Simulation summary

crystal & system & method & remark & result \\
\hline
pristine Ag(111) & ordered monolayer of the phosphonic acid C18H39O3P (R-PO(OH)2 → RPO3* + H2, R = octadecyl), 4.63 molecules per square nanometre, with 1 in the computational cell & BEEF-vdW on rev-vdW-DF2 geometries & this kind of calculation missed its lab check; such changes were mostly too negative & work function shift ΔΦ on coating 0.75 eV \\
unmodified AlN (10$\bar{1}$0) surface & ordered monolayer of the amine C10H6F17N (R-NH2 → RNH2*, R = 1H,1H,2H,2H-perfluorodecyl), 3.24 molecules per square nanometre, with 1 in the computational cell & optB88-vdW on rev-vdW-DF2 geometries & this kind of calculation missed its lab check; such changes were mostly too negative; protons moved, so the layer isn't quite the equation's product & vacuum level shift ΔE$_{vac}$ on coating, excluding band bending 0.22 eV \\
hydroxylated α-Al2O3(0001), with 15.3 bridging OH per nm² & ordered monolayer of the silanetriol C11H27NO3Si (O-H* + R-Si(OH)3 → O-Si(OH)2R* + H2O, R = 11-aminoundecyl), 5.11 molecules per nm², 1 per cell & rev-vdW-DF2 & this kind of calculation missed its lab check; such changes were mostly too negative; the silanes aren't cross-linked & vacuum level shift ΔE$_{vac}$ on coating, excluding band bending 0.74 eV \\
pristine Au(111) & ordered monolayer of the amine C6H7N (R-NH2 → RNH2*, R = phenyl), 3.43 molecules per square nanometre, with 1 in the computational cell & r2SCAN+rVV10 on rev-vdW-DF2 geometries & this kind of calculation missed its lab check; such changes were mostly too negative; without the herringbone reconstruction & work function shift ΔΦ on coating -1.49 eV \\
bare Rh(111) & ordered monolayer of the alkyne C8H6 (R-C≡CH → RCC* + ½ H2, R = phenyl), 4.6 molecules per nm², 2 per cell & rev-vdW-DF2 & this kind of calculation missed its lab check; such changes were mostly too negative & work function shift ΔΦ on coating -1.61 eV \\
bare anatase TiO2(101) & ordered monolayer of the carboxylic acid C7HF5O2 (R-COOH → RCOO* + H*, R = pentafluorophenyl, H* on a surface anion), 2.58 molecules per nm², 1 per cell & r2SCAN+rVV10 on rev-vdW-DF2 geometries & this kind of calculation missed its lab check; such changes were mostly too negative & vacuum level shift ΔE$_{vac}$ on coating, excluding band bending -0.60 eV \\
pristine Ir(111) & ordered monolayer of the phosphonic acid C7H9O3P (R-PO(OH)2 → RPO3H* + ½ H2, R = benzyl), 4.49 molecules per square nanometre, with 2 in the computational cell & optB88-vdW on rev-vdW-DF2 geometries & this kind of calculation missed its lab check; such changes were mostly too negative; noisy by about 0.05 eV & work function shift ΔΦ on coating -2.14 eV \\
pristine Cu(100) & ordered monolayer of the carboxylic acid C13H10O2 (R-COOH → RCOO* + ½ H2, R = biphenyl-4-yl), 4.51 molecules per square nanometre, with 2 in the computational cell & BEEF-vdW on rev-vdW-DF2 geometries & this kind of calculation missed its lab check; such changes were mostly too negative & work function shift ΔΦ on coating -1.29 eV \\
bare tetragonal SrTiO3(001), TiO2-ended & ordered monolayer of the sulfonic acid C18H38O3S (R-SO3H → RSO3* + H*, R = octadecyl, H* on a surface anion), 4.95 molecules per square nanometre, with 3 in the computational cell & optB88-vdW on rev-vdW-DF2 geometries & this kind of calculation missed its lab check; such changes were mostly too negative & vacuum level shift ΔE$_{vac}$ on coating, excluding band bending -0.41 eV \\
bare Pt(111) & ordered monolayer of the amine C8H19N (R-NH2 → RNH2*, R = octyl), 4.28 molecules per nm², 2 per cell & optB88-vdW on rev-vdW-DF2 geometries & this kind of calculation missed its lab check; such changes were mostly too negative; noisy by about 0.05 eV & work function shift ΔΦ on coating -3.36 eV \\
bare (010) facet of the β polymorph of Ga$_2$O$_3$ & ordered monolayer of the amine C8H19N (R-NH2 → RNH2*, R = octyl), 2.91 molecules per square nanometre, with 2 in the computational cell & optB88-vdW on rev-vdW-DF2 geometries & this kind of calculation missed its lab check; such changes were mostly too negative; includes a rearrangement of the surface & vacuum level shift ΔE$_{vac}$ on coating, excluding band bending -1.66 eV \\
pristine Al(111) & ordered monolayer of the phosphonic acid C12H24F3O3P (R-PO(OH)2 → RPO3H* + ½ H2, R = 12,12,12-trifluorododecyl), 3.63 molecules per square nanometre, with 1 in the computational cell & rev-vdW-DF2 & this kind of calculation missed its lab check; such changes were mostly too negative; a thicker slab binds a little more weakly & work function shift ΔΦ on coating -0.87 eV \\
clean wurtzite ZnO(10$\bar{1}$0) & ordered monolayer of the phosphonic acid C11H25O4P (R-PO(OH)2 → RPO3H* + H*, R = 11-hydroxyundecyl, H* on a surface anion), 3.98 molecules per square nanometre, with 2 in the computational cell & r2SCAN+rVV10 on rev-vdW-DF2 geometries & this kind of calculation missed its lab check; such changes were mostly too negative; a proton has passed between the heads, so the equation gives their average form & vacuum level shift ΔE$_{vac}$ on coating, excluding band bending 0.88 eV \\
hydroxylated m-ZrO$_2$ ($\bar{1}$11) facet with 4.5 bridging OH groups per nm² & ordered monolayer of the silanetriol C10H7F17O3Si (O-H* + R-Si(OH)3 → O-Si(OH)2R* + H2O, R = 1H,1H,2H,2H-perfluorodecyl), 2.25 molecules per square nanometre, with 1 in the computational cell & rev-vdW-DF2 & this kind of calculation missed its lab check; such changes were mostly too negative; the silanes aren't cross-linked; protons moved, so the layer isn't quite the equation's product; includes a rearrangement of the surface & vacuum level shift ΔE$_{vac}$ on coating, excluding band bending 0.33 eV \\
bare RuAl(110) & ordered monolayer of the thiol C6H5F9S (R-SH → RS* + ½ H2, R = 1H,1H,2H,2H-perfluorohexyl), 2.66 molecules per nm², 1 per cell & rev-vdW-DF2 & this kind of calculation missed its lab check; r2SCAN+rVV10's magnetism here may be an artefact; such changes were mostly too negative & work function shift ΔΦ on coating 0.09 eV \\
pristine Ni(111) & ordered monolayer of the phosphonic acid C6H7O3P (R-PO(OH)2 → RPO3H* + ½ H2, R = phenyl), 4.81 molecules per square nanometre, with 2 in the computational cell & optB88-vdW on rev-vdW-DF2 geometries & this kind of calculation missed its lab check; such changes were mostly too negative; noisy by about 0.05 eV & work function shift ΔΦ on coating -1.54 eV \\
bare GaN(10-10) & ordered monolayer of the alcohol C18H38O (R-OH → RO* + H*, R = octadecyl, H* on a surface anion), 4.06 molecules per nm², 2 per cell & BEEF-vdW on rev-vdW-DF2 geometries & this kind of calculation missed its lab check; such changes were mostly too negative & vacuum level shift ΔE$_{vac}$ on coating, excluding band bending -0.22 eV \\